Simulation summary

Crystal  Symmetry  Case  Theory  Result
TiVO3  R3c  -  r2SCAN meta-GGA  calculated minimum direct energy gap 0.832 eV
YLuAl2O6  P-3m1, trigonal  -  vdW-DF-C09  calculated minimum direct energy gap 3.919 eV
CsGeSbBr6  P312, trigonal  -  evGW0@PBEsol  calculated minimum direct energy gap 4.408 eV
LiH3O2  C2/m, monoclinic  ε_biax = -0.75% in the (001) plane  HSE06+D3  calculated minimum direct energy gap 7.075 eV; hole conductivity effective mass (directional harmonic mean) 3.173 mₑ; energy difference ΔE with respect to the unstrained lattice 0.241 meV per atom; mean in-plane normal stress in the tension-positive convention -0.475 GPa